Calculated properties

r²SCAN+rVV10 predicts that Sc2NiAl4Si2 (I4/mmm, No. 139) has an elongation of the equilibrium shape of 1, a flatness of the equilibrium shape of 1.02, a mean surface energy of the equilibrium shape of 1.48 J/m², a formation energy of a 5 nm particle of -0.408 eV per atom and a sphericity of the equilibrium shape of 0.95.